Computed values

According to MACE-MPA-0 (machine-learned potential), MnCu<sub>4</sub>S<sub>5</sub> (100) in #82 (4.0 Å film) has a specific surface energy of 0.30 J m⁻².

According to LDA, Sc<sub>2</sub>PdGa<sub>3</sub> (10-10) in #194 (13.7 Å film) (remark: doubtful: it includes the strain energy of another functional's geometry) has a specific surface energy of 1.52 J m⁻².

At the MEAM (force field) level, CoCu<sub>2</sub> (001) in #139 (16.5 Å film) shows a specific surface energy of 1.39 J m⁻².

At the r2SCAN+rVV10 level, VAl<sub>12</sub> (001) in #204 (3.8 Å film) shows a specific surface energy of 1.32 J m⁻².

According to HSE06, the (100) surface of Fr2MoOCl5 in I4mm (3.6 Å film) has a specific surface energy of 0.11 J m⁻².

At the HSE12s level, the (100) surface of TlSbF6 in C2/m (11.4 Å film) (remark: doubtful: it includes the strain energy of another functional's geometry) shows a specific surface energy of 0.04 J m⁻².

At the HSE06 level, Pd<sub>5</sub>Au<sub>2</sub>Zn<sub>2</sub> (010) in #12 (4.0 Å film) (remark: doubtful: it includes the strain energy of another functional's geometry) shows a specific surface energy of 1.33 J m⁻².

At the optB88-vdW level, the (110) surface of LaTaN2O in Pmc21 (9.9 Å film) (remark: doubtful: it includes the strain energy of another functional's geometry) shows a specific surface energy of 2.04 J m⁻².

At the r2SCAN+SOC level, TiTa<sub>4</sub>Mo<sub>5</sub> (101) in #123 (9.4 Å film) (remark: doubtful: it includes the strain energy of another functional's geometry) shows a specific surface energy of 3.15 J m⁻².

According to PBEsol, TiTaCu (100) in #129 (6.4 Å film) has a specific surface energy of 2.48 J m⁻².

According to PBEsol, neptunium monoselenide (110) in #225 (8.0 Å film) has a specific surface energy of 1.28 J m⁻².

At the HSEsol level, CoPdNi<sub>4</sub> (11-20) in #156 (3.8 Å film) (remark: doubtful: it includes the strain energy of another functional's geometry) shows a specific surface energy of 1.79 J m⁻².

At the MACE-MPA-0 (machine-learned potential) level, Y<sub>5</sub>HfP<sub>6</sub> (010) in #12 (17.6 Å film) shows a specific surface energy of 1.42 J m⁻².

At the HSE06 level, Mn<sub>2</sub>AuC (11-20) in #166 (8.6 Å film) (remark: doubtful: it includes the strain energy of another functional's geometry) shows a specific surface energy of 1.64 J m⁻².

At the PET-MAD-S 1.6 (machine-learned potential) level, WCuAl (0001) in #151 (8.5 Å film) shows a specific surface energy of 1.77 J m⁻².

At the PBEsol level, Ba<sub>2</sub>MgBi<sub>2</sub> (100) in #36 (9.9 Å film) shows a specific surface energy of 0.66 J m⁻².